caesium triiodide(001) surface in Pnma, 15.7 Å thick layer by PBEsol → ionization energy 6.01 eV
Ba2CuO2Te in P4/mmm, Fe substituting for Cu, 1 in 4 by PBE → net magnetic moment of the simulation cell (spin only) 3.683 μ_B, max. atomic spin moment m$_{s}$ 2.744 μ_B
Hf2GeSi3 in C2, (100) surface, 6.6 Å film by PBEsol → density of states within about 0.2 eV of the Fermi energy 0.520 states/eV per atom
zinc cadmium sulfide Zn$_{2}$CdS$_{3}$ in Cmc2$_{1}$, (100) facet, 17.8 Å thick layer by r2SCAN → surface energy per unit area 0.47 J/m^2
rutile VO2 in P42/mnm by PBE → cell length a 4.602 Å, cell length c 2.851 Å, volumetric mass density 4.563 g/cm3, average nearest-neighbour interatomic distance 1.930 Å, minimum atomic pair distance r$_{min}$ 1.930 Å [observed: a = 4.556, c = 2.86 Å (rutile, high-temperature form), density = 4.65 g/cm³ (C4 (rutile type))]
Ta$_{3}$Nb$_{3}$CN$_{2}$ in P3 by PET-MAD-S 1.6 (machine-learned potential) → Voigt–Reuss–Hill shear modulus 101.9 GPa, Young's modulus (Voigt–Reuss–Hill average) 266.0 GPa, Γ-point frequency of the computational cell's topmost phonon branch 613.8 cm-1, mixing energy relative to TaNbN and TaNbC in the P31m structure -15.55 meV/atom, Poisson's ratio from the Hill-averaged bulk and shear moduli 0.305, polycrystalline longitudinal elastic wave velocity v$_{l}$ 5.566 km s⁻¹
WGeSi in Amm2, neutral Si-on-Ge antisite (next to 2 Ge, 3 Si and 5 W), 24-atom cell, from the pure elements by PET-MAD-S 1.6 (machine-learned potential) → E$_{f}$ -0.60 eV
SnGeO$_{4}$ in Cmmm, neutral Ge vacancy defect, 24-atom host supercell, chemical potentials taken from the elemental phases by MACE-MPA-0 (machine-learned potential) → E$_{f}$ 10.97 eV